compound	functional	smallest bond length between C of the adsorbate and Pt of the surface [Å]	r_max(C–C), adsorbate-internal bonds [Å]
CCHCHCHCHC on Pt(111)	rev-vdW-DF2	2.00	1.42